First-principles data

Calculations on orthorhombic Ag2SnSe2Te (Cmc2_1) with optB88-vdW (remark: doubtful: it includes the strain energy of another functional's geometry) yield an energy of formation of -0.14 eV/atom.

Calculations on rhombohedral SrAlInSnO6 (R3) with DFT (LDA) (remark: doubtful: it includes the strain energy of another functional's geometry) yield an energy of formation of -2.55 eV/atom.

Calculations on K2PtCl6-type potassium hexahydridosilicate with DFT (LDA) yield a shear modulus (Hill average) of 14.74 GPa, a Young's modulus (Hill average) of 37.24 GPa, an elastic constant C11 of 43.41 GPa, an elastic constant C12 of 17.57 GPa and an elastic constant C44 of 16.10 GPa.

Calculations on trigonal ZrPt2S2Te4 (P3m1) with r2SCAN+rVV10 yield a lattice constant a of 3.843 Å, a lattice constant c of 17.04 Å, a density of 8.047 g/cm³, a mean distance to the nearest neighbour of 2.668 Å, a shortest distance from Te to its first shell of neighbours of 2.647 Å and a longest distance from Te to its first shell of neighbours of 2.882 Å.

Calculations on tetragonal KAg2SbSe4 (I-42m) (+1% biaxial strain in the (100) plane, other dimensions held) with r2SCAN-L yield an energy relative to the unstrained cell of -4.458 meV/atom and a mean in-plane stress, positive in tension of 0.202 GPa.

Calculations on rhombohedral RbLaSTe (R3m) with DFT (r2SCAN) yield a hole mass (harmonic mean over directions) of 0.667 m_e.

With hybrid DFT (HSE06), we obtain for Rb2NaInCl4 (P2/m) an energy of formation of -1.70 eV/atom.

Calculations on tetragonal V3Cr (P4/mmm) with RPA@r2SCAN yield an energy of formation of -0.02 eV/atom.

With DFT (r2SCAN), we obtain for trigonal AgCs2GaF6 (P-3m1) a theoretical band gap of 3.75 eV.

With DFT (PBEsol), we obtain for tetragonal ZrAgGa (I4mm) a bulk modulus of 117 GPa.

Calculations on cubic BaFeO3 with SCAN+rVV10 yield a density of states within about 0.4 eV of the Fermi level of 0.175 states/eV per atom, a spin polarisation near the Fermi level of 22.33 % and a largest spin moment on one atom of 3.443 μB.

With r2SCAN+rVV10, we obtain for monoclinic CaNi3ZnAl (P2/m) (-1.5% uniaxial strain along [100], other dimensions held) a density of states within about 0.2 eV of the Fermi level of 0.530 states/eV per atom, an energy relative to the unstrained cell of 2.012 meV/atom and a uniaxial stress, positive in tension of -3.018 GPa.